Simulation summary

| Crystal | Symmetry | Functional | Remark | Formation energy [eV/atom] | experiment |
|---|---|---|---|---|---|
| Co3P2O8 | P-1 | HSE06 | doubtful: the cell isn't fully relaxed | -2.07 | - |
| tetragonal Sn2SSe | No. 115 | GAM | doubtful: it relaxed to a cell whose proportions differ from the given one's by over 8% | -0.06 | - |
| Zr2Si | I4/mcm | PBEsol | - | -0.85 | formation enthalpy = -50 kcal/mol (CuAl2 type, 298 K) |
| monoclinic NiAgCu6 | No. 10 | SevenNet-0 (machine-learned potential) | - | 0.07 | - |